Computed values

## C8H24As6BiN2RbS12 (R-3)
r²SCAN+rVV10 results
shear modulus: 11.0 GPa
Young's modulus: 27.0 GPa
Poisson ratio: 0.22
density: 2.76 g/cm³
hydrostatic bulk modulus: 16.1 GPa
universal anisotropy index: 0.49

## VFeGaC (P-3m1)
DFT-r2SCAN results
shear modulus: 115 GPa
Young's modulus: 285 GPa
Poisson ratio: 0.24
density: 6.97 g/cm³
hydrostatic bulk modulus: 183 GPa
universal anisotropy index: 0.06

## BaCuCoF6 (C2)
r²SCAN+U results
shear modulus: 16.7 GPa
Young's modulus: 46.1 GPa
Poisson ratio: 0.38
density: 4.43 g/cm³
hydrostatic bulk modulus: 61.5 GPa
universal anisotropy index: 4.2

## Nb7Ru6B8 (P6/m)
DFT-r2SCAN results
shear modulus: 170 GPa
Young's modulus: 427 GPa
Poisson ratio: 0.26
density: 9.08 g/cm³
hydrostatic bulk modulus: 291 GPa
universal anisotropy index: 0.18

## C4H8AgNO4S2 (P21/c)
r²SCAN+rVV10 results
shear modulus: 7.0 GPa
Young's modulus: 18.8 GPa
Poisson ratio: 0.34
density: 2.53 g/cm³
hydrostatic bulk modulus: 18.2 GPa
universal anisotropy index: 1.3

## Nb2PdPt (Cmmm)
DFT-r2SCAN results
shear modulus: 99.5 GPa
Young's modulus: 261 GPa
Poisson ratio: 0.31
density: 12.5 g/cm³
hydrostatic bulk modulus: 227 GPa
universal anisotropy index: 1.6

## La2YAl2 (Immm)
DFT-r2SCAN results
shear modulus: 24.7 GPa
Young's modulus: 63.5 GPa
Poisson ratio: 0.28
density: 4.91 g/cm³
hydrostatic bulk modulus: 45.3 GPa
universal anisotropy index: 2.0

## Sr2Zn3Ga2 (C2/m)
DFT-r2SCAN results
shear modulus: 22.0 GPa
Young's modulus: 56.3 GPa
Poisson ratio: 0.28
density: 5.02 g/cm³
hydrostatic bulk modulus: 41.8 GPa
universal anisotropy index: 2.4

## YVSe4 (P-1)
r²SCAN+rVV10 results
shear modulus: 10.0 GPa
Young's modulus: 25.7 GPa
Poisson ratio: 0.29
density: 4.58 g/cm³
hydrostatic bulk modulus: 19.1 GPa
universal anisotropy index: 2.1

## Sr3FeScO6 (R-3c)
r²SCAN+U results
shear modulus: 68.2 GPa
Young's modulus: 171 GPa
Poisson ratio: 0.26
density: 5.07 g/cm³
hydrostatic bulk modulus: 117 GPa
universal anisotropy index: 0.51

## Bi (Cmmm)
r²SCAN+rVV10 results
shear modulus: 18.1 GPa
Young's modulus: 47.3 GPa
Poisson ratio: 0.31
density: 10.2 g/cm³
hydrostatic bulk modulus: 38.7 GPa
universal anisotropy index: 7.1
experiment: Bi (A7, R-3m): Poisson's ratio = 0.332; Bi (R-3m): shear modulus = 12 GPa, bulk modulus = 31.5 GPa (298 K, isothermal); Bi (native bismuth, R-3m): density = 9.8 g/cm³; Bi (rhombohedral, R-3m): Young's modulus = 32 GPa

## Ba3MgRu2O9 (P63/mmc)
DFT-r2SCAN results
shear modulus: 61.9 GPa
Young's modulus: 158 GPa
Poisson ratio: 0.28
density: 6.35 g/cm³
hydrostatic bulk modulus: 118 GPa
universal anisotropy index: 0.20

## TaPt5Zn4 (P4/mmm)
DFT-r2SCAN results
shear modulus: 80.3 GPa
Young's modulus: 213 GPa
Poisson ratio: 0.33
density: 16.2 g/cm³
hydrostatic bulk modulus: 205 GPa
universal anisotropy index: 0.56

## Mg2Ga (P-62m)
DFT-r2SCAN results
shear modulus: 25.3 GPa
Young's modulus: 65.2 GPa
Poisson ratio: 0.29
density: 3.32 g/cm³
hydrostatic bulk modulus: 49.7 GPa
universal anisotropy index: 0.80
experiment: Mg2Ga (P-62c): density = 3.25 g/cm³ (single crystal, X-ray density)

## Y2Ti4Al3N3 (C2/c)
DFT-r2SCAN results
shear modulus: 104 GPa
Young's modulus: 250 GPa
Poisson ratio: 0.20
density: 4.59 g/cm³
hydrostatic bulk modulus: 139 GPa
universal anisotropy index: 0.05

## Sc4CuIn3 (P4/mmm)
DFT-r2SCAN results
shear modulus: 39.5 GPa
Young's modulus: 101 GPa
Poisson ratio: 0.28
density: 5.81 g/cm³
hydrostatic bulk modulus: 76.8 GPa
universal anisotropy index: 1.3